Task: estimate the r²SCAN+D3(BJ) result for In4Te2SeS (space group P3m1, trigonal).
Answer: lowest zone-centre optic mode frequency (negative when imaginary) 16.90 cm^-1